First-principles data

ordered Sn0.5Ge0.25Si0.25 [P2_1/m], (0 1 0) face, H-passivated thin film, t = 4.3 Å / LDA / calculated bandgap: 1.67 eV
Al3PtW2 [R-3m] / HSE06 / calculated bandgap: 0.00 eV